DFT results

LDA+U run on cubic BeZn3S4 (P-43m) (remark: doubtful: it includes the strain energy of another functional's geometry) finished: mixing energy relative to BeS and ZnS in the F-43m structure = 15.72 meV/atom